We ran optB88-vdW//r²SCAN+rVV10 on HfCl4 adsorbed on a full inhibitor layer of 1-octanethiol (bound by OctSH → C8H17S* + ½ H2; 6.1 per nm²), less one molecule per cell, on bare Cu(111) (1.48 nm² cell) (remark: not checked against measurements) and found that its molecular adsorption energy (negative if bound) is -0.77 eV. We ran r²SCAN+rVV10 on tetraisopropoxohafnium adsorbed on a full inhibitor layer of aniline (bound by aniline → C6H6N* + ½ H2; 2.0 per nm²), less one molecule per cell, on bare W(110) (1.48 nm² cell) (remark: not checked against measurements) and found that its molecular adsorption energy (negative if bound) is -3.41 eV.